1. Sc₄N₂Se₃ in C2/m, monoclinic: PBEsol ΔH_f -1.80 eV atom⁻¹
2. Cu2SbPS6 in Cm: PBEsol ΔH_f -0.12 eV atom⁻¹
3. W6Mo in Fmmm: r2SCAN+SOC (remark: doubtful: it includes the strain energy of another functional's geometry) ΔH_f 0.01 eV atom⁻¹
4. Zr₈CN₂ in C2/m, monoclinic: SOGGA (remark: doubtful: it includes the strain energy of another functional's geometry) ΔH_f -0.86 eV atom⁻¹
5. Pd2InSb in P21/c: vdW-DF3-opt1 (remark: doubtful: it includes the strain energy of another functional's geometry) ΔH_f -0.46 eV atom⁻¹
6. CsMnVCl6 in P312: MACE-MPA-0 (machine-learned potential) ΔH_f -1.54 eV atom⁻¹
7. ordered Sc₀.₅In₀.₅N in Pmma, orthorhombic: PBEsol ΔH_f -0.92 eV atom⁻¹
8. Ti₂NbCu₁₂ in I4/m, tetragonal: PBEsol ΔH_f -0.02 eV atom⁻¹